Compound & Symmetry & Case & Method & Remark & Result \\
\hline
Pb3Sc4O9 & R3, no. 146 & - & r2SCAN & - & electron effective mass 0.46 electron masses \\
Hf2NbTe6 & P-31c & - & MS-PBEl & doubtful: it includes the strain energy of another functional's geometry & formation energy -0.66 eV per atom \\
anorpiment (arsenic trisulfide) & P-1, no. 2 & 2 GPa & r2SCAN & - & electron effective mass 0.66 electron masses \\
MnCoB2 & Pmc21 & at 6 GPa & r2SCAN & - & calculated band gap 0.00 eV \\